Calculated properties

Within rev-vdW-DF2, Ti(C₆H₆)₂ adsorbed on a silicon-terminated C54 TiSi₂(111) surface already carrying 1.7 C₆H₆ per square nanometer (surface cell area 1.82 nm²) is found to have a closest Ti(ads)–Si(surf) contact of 2.91 Å, a maximum Ti-C bond length within the adsorbate of 2.36 Å and a longest C-C bond length in the adsorbate of 1.42 Å.